Sr2NiCuP2 (P-6m2) by r²SCAN => density of states N(E) averaged over approximately E_F ± 0.2 eV 0.361 states/eV per atom, G_Hill 47.52 GPa, aggregate Young's modulus Y (VRH) 118.7 GPa, elastic stiffness coefficient c11 161.0 GPa, elastic stiffness coefficient c12 58.76 GPa, elastic stiffness coefficient c13 38.72 GPa
K₂Na₂CuPdS₄ (Cm) by r2SCAN+D3(BJ) (remark: doubtful: it includes the strain energy of another functional's geometry) => E_form -1.00 eV atom⁻¹
Pb₄HgSe₅ (I4/mmm) by PET-MAD-S 1.6 (machine-learned potential) => E_form -0.56 eV atom⁻¹
Cr₄AuGeC₂ (P6̄m2) by LDA => volume 10.9 Å³/atom
Pt₄CoRuCu₈ (P2/m) by MACE-MPA-0 (machine-learned potential) => G_Hill 69.62 GPa, aggregate Young's modulus Y (VRH) 185.3 GPa, ν (Hill average) 0.331, longitudinal wave velocity of the polycrystalline aggregate 4.627 km s⁻¹, aggregate shear-wave velocity V_S 2.325 km s⁻¹, Debye temperature derived from elastic moduli 327.3 K
LiSr₂AuO₄ (P4/mmm), under biaxial strain of +1% in the (001) plane by HSEsol => calculated bandgap energy 2.92 eV
Kr (Im-3m) by HSE06+D3 => calculated density 2.512 g cm⁻³, mean nearest-neighbour (NN) spacing 4.159 Å, lattice parameter along the a axis 4.803 Å, smallest separation between any krypton atom and another atom 4.159 Å [measured: Kr (solid, Fm-3m): density = 2823 kg/m³ (117 K)]
Y2ScAlO6 (R-3), -1.6% uniaxial strain along [0001] by GGA-PBEsol => minimum optical phonon frequency ω_min at the Γ point (imaginary modes negative) 123.0 cm^-1, mean clamped-ion dielectric constant 4.536, zero-frequency electronic refractive index (directional average) 2.130, linear birefringence (e-ray index minus o-ray index) -0.132
MgY2SiO6 (R-3) by GGA-PBEsol => minimum optical phonon frequency ω_min at the Γ point (imaginary modes negative) 85.62 cm^-1, mean clamped-ion dielectric constant 4.227, zero-frequency electronic refractive index (directional average) 2.056, linear birefringence (e-ray index minus o-ray index) -0.043
UPdSb (P63/mmc) by r²SCAN => magnetic moment per atom 0.99 Bohr magnetons per atom
C₈H₁₈N₄O₆ (P2₁/c) by N12 => average electron effective mass 5.52 m_0
In3VO7 (R3m), -1% biaxial strain in the (0001) plane by HSE06 => lattice parameter along the a axis 8.580 Å, c-axis lattice parameter 7.606 Å, calculated density 5.213 g cm⁻³, mean nearest-neighbour (NN) spacing 1.885 Å, shortest In–neighbor distance in the first coordination shell 2.043 Å, maximum first-shell bond length around indium 2.281 Å
PbPdPt₂O₆ (Cmmm) by SCAN+rVV10 => volume 12.3 Å³/atom
Mg₂Cd₃ZnO₆ (P2/m) by r²SCAN => volume 11.9 Å³/atom
RuPt₄NiAl₄ (Amm2) by HSE06 => density of states N(E) averaged over approximately E_F ± 0.2 eV 0.306 states/eV per atom, spin polarization near the Fermi level -14.46 %, maximum local spin moment 0.705 μB
MoPd₄Ag (Pmmm), under biaxial strain of -1.2% in the (010) plane by optPBE-vdW => calculated bandgap energy 0.00 eV